First-principles data

Q: What does HSE06-D3(BJ)//r2SCAN+rVV10 give for the ligand transfer F* + Al(C2H5)3 → C2H5* + AlF(C2H5)2, which hands C2H5 to a top Si atom (originally bonded to 3 O and 1 F) on F-covered α-cristobalite SiO2(101), 4.9 F per nm² (1.63 nm² cell) (remark: not checked against measurements)?
A: The adsorption energy E_ads prior to reaction, with negative values for exothermic adsorption is -0.69 eV, the energy of reaction between the separated reactants and the separated products is -0.88 eV, the ΔE from separated reactants to adsorbed products, prior to desorption is -1.41 eV and the desorption energy of the volatile product is 0.53 eV.

Task: estimate the RPBE//r2SCAN+rVV10 result for the reaction N-H* + Ni(acac)2 → N-Ni(acac)* + Hacac (first ligand exchange) on β-Si3N4(0001) with 6.0 NH2 and 6.0 NH per nm² (1.50 nm² cell) (remark: not checked against measurements).
Answer: E_ads of the unreacted molecule (negative = bound) 0.78 eV, E(separated products) − E(separated reactants) 1.73 eV, reaction energy for the lowest-energy site found, between separated reactants and separated products 1.23 eV, energy of the adsorbed products relative to the separated reactants, before desorption 1.95 eV and desorption energy of the gas-phase product -0.21 eV